Computed values

Fe4Ni5 in Immm, (010) surface, 13.2 Å film by MACE-MPA-0 (machine-learned potential) (remark: doubtful: a label or description may not fit the structure that was computed) → E_surf 2.95 J m-2
Bi4Sc2Ba3 in C2/m by r2SCAN → ΔH_f -1.02 eV atom⁻¹
La2Sc2Bi2P in I4/mmm by PBEsol → volume per atom 27.8 Å3/atom
CoRhTa4 in P4/mcc by r2SCAN+rVV10 → electronic density of states near the Fermi level (within about 0.4 eV) 0.786 states/eV per atom
ordered AuAl0.5Ga0.5S2 in I222 by PET-OMat-S+D3(BJ) (machine-learned potential) → bulk elastic modulus 31 GPa
ordered CoGa0.25Al0.75 in Pmmm by HSE06 → electronic density of states near the Fermi level (within about 0.4 eV) 0.261 states/eV per atom
Rb2AgRhCl6 in P-3m1, (10-10) surface, 12.0 Å film by PBEsol → ionization energy 4.84 eV
Sn4AsTe7 in P-3m1, substitutional P impurity at the Te site (P_Te) (site 4 of 4), 1 in every 21 substituted by HSE06 (remark: doubtful: it includes the strain energy of another functional's geometry) → substitution energy E_sub 0.77 eV
Ni3Ca2P4 in P-4m2, neutral Ni-site vacancy (V_Ni) (site 2 of 3), 36-atom host supercell, chemical potentials taken from the elemental phases by LDA (remark: doubtful: it includes the strain energy of another functional's geometry) → defect formation enthalpy ΔH_f 1.45 eV
Sr5Si2As in I4/mcm, neutral Sr-site vacancy (V_Sr) (8-fold site), 32-atom host supercell, chemical potentials taken from the elemental phases by PBEsol (remark: doubtful: it relaxed to a cell whose proportions differ from the given one's by over 8%) → defect formation enthalpy ΔH_f 1.40 eV
fcc Ir by PBEsol → electronic density of states near the Fermi level (within about 0.4 eV) 0.899 states/eV per atom
ZnK2Te2 in C2/c, neutral K self-interstitial (K_i), 30-atom host supercell, chemical potentials taken from the elemental phases by PBEsol → defect formation enthalpy ΔH_f 0.98 eV
HfSnS3Te in P3m1, P substituting for S (site 1 of 3), 1 in 12 by SCAN+rVV10 → electronic density of states near the Fermi level (within about 0.4 eV) 0.257 states/eV per atom
gamma-MoC in P-6m2, substitutional P impurity at the C site (P_C), 1 in every 18 substituted by r2SCAN → electronic density of states near the Fermi level (within about 0.4 eV) 0.211 states/eV per atom
GaAlSeS in P-3m1, sheet, 1 layer by HISS (remark: doubtful) → ionization energy 6.49 eV
Ir3TiHfSc2 in Cm by LDA → electronic density of states near the Fermi level (within about 0.4 eV) 0.475 states/eV per atom